First-principles data

cubic GaIn [Pm-3m, #221] by GGA-PBE → DOS within ~0.2 eV of E_F 0.409 states/eV per atom, mean Fermi speed 14.39 10⁵ m/s
rhombohedral OsLiO3 [R-3c, #167], (0001) plane strained biaxially by -3% by r²SCAN → DOS within ~0.2 eV of E_F 0.569 states/eV per atom, E_strain 17.81 meV/atom, mean in-plane stress σ_∥ (positive = tensile) -9.814 GPa
hexagonal CoBC [P-6m2, #187] by GGA-PBE → DOS within ~0.2 eV of E_F 1.016 states/eV per atom, spin polarization ratio near the Fermi energy -86.93 %, largest local magnetic moment (spin contribution) 1.584 Bohr magnetons
hexagonal Co7Ir [P-6m2, #187], (0001) plane strained biaxially by +1.5% by GGA-PBEsol → DOS within ~0.2 eV of E_F 0.984 states/eV per atom, spin polarization ratio near the Fermi energy -39.54 %, largest local magnetic moment (spin contribution) 1.758 Bohr magnetons, E_strain 7.447 meV/atom, mean in-plane stress σ_∥ (positive = tensile) 7.695 GPa
orthorhombic NbFeO4 [Cmmm, #65], (001) plane strained biaxially by +2% by GGA-PBE (remark: not the ground state; doubtful) → DOS within ~0.2 eV of E_F 0.245 states/eV per atom, spin polarization ratio near the Fermi energy -28.68 %
tetragonal AlSb [P4/mmm, #123], keeping the GaSb lattice by r²SCAN → DOS within ~0.2 eV of E_F 0.461 states/eV per atom
CuIn4 [I4/mmm] by DFT-LDA → DOS within ~0.2 eV of E_F 0.447 states/eV per atom
D022 Ga3Ta by rev-vdW-DF2 → DOS within ~0.2 eV of E_F 0.237 states/eV per atom, mean Fermi speed 4.428 10⁵ m/s